Computed values

At the HSE06+D3(BJ) level, Al2 O11 Si1 Sn3 (P1, no. 1) (remark: doubtful: the cell and its end members may not have kept one structure) shows an E_mix (ref. Al2Si4O11 and Al2Sn4O11, both P-1) of 216.4 meV per atom.